When Cu19Sn16 in P1 is calculated with r2SCAN+rVV10, the elastic shear modulus is 48 GPa and the elastic modulus (E) is 124 GPa.

We ran LDA on Ti5VC6 in C2/m and found that its elastic shear modulus is 209 GPa and its elastic modulus (E) is 507 GPa.